Simulation summary

| Crystal | Symmetry | Case | Theory | Calculated E_gap [eV] |
|---|---|---|---|---|
| ZrReB4 | P-6m2, hexagonal | - | DFT (LDA) | 0.00 |
| Li6SbAsO8 | P2 | - | DFT-PBEsol | 3.28 |
| Zr2Si3O10 | C2, monoclinic | - | HSE06@PBE | 6.81 |
| ordered Cd0.5Mg0.5S | R3m, rhombohedral | biaxial ε_∥ = +0.5%, (0001) plane | HSE06@PBE | 2.75 |